Computed values

Calculations on a free-standing (-111) slab of monoclinic (P21/c) Hf0.5Zr0.5O2 with 6 cation layers (Hf and Zr in alternate planes, with 2 H2O taken up on each face, doped with 1 Si for Hf per 44 Å² cell, dopants in the outermost cation layer at the face with the higher vacuum level before doping) with one-shot HSE06 on r²SCAN+rVV10 orbitals and geometries (remark: the same calculation in r2SCAN+rVV10 missed its lab check; includes a lasting rearrangement of the host) yield an energy of segregation from the middle of the slab (negative if exothermic) of -1.195 eV per Si.

With LDA on r²SCAN+rVV10 geometries, we obtain for a free-standing (010) slab of polar orthorhombic (Pca21) ZrO2 with 6 cation layers (polarization along c, 2×1 in-plane cell, no adsorbates, 1 Si-for-Zr substitutions per 54 Å² cell, dopants one cation layer below the surface) (remark: the same calculation in r2SCAN+rVV10 missed its lab check) an energy of segregation from the middle of the slab (negative if exothermic) of -0.171 eV per Si.